Calculated properties

* amorphous InGaZnO4, Zn atom (bonded to 4 O; 2.95 Å from the defect) at interstitial H (charge -1; as a hydroxyl; nearest metals Ga at 2.5 Å, In at 2.7 Å, In at 2.9 Å, In at 2.9 Å and Zn at 3.0 Å): HSE06 on r2SCAN geometries (remark: such values missed their lab check; a learned potential made the glass; it may ionize in a larger cell; metals trap two of the electrons, and in HSE06 such forms are almost never as stable as charge +1; includes a lasting rearrangement of the glass; the sign means little, as η is near 1) QCC C_Q for Zn-67 -23.7 MHz